DFT results

- CsMgSbTe$_3$ in P2$_1$/m: r²SCAN+rVV10 formation energy -0.78 eV per atom
- Y$_8$NSe$_3$S$_3$ in R$\bar{3}$m: r²SCAN theoretical band gap 0.00 eV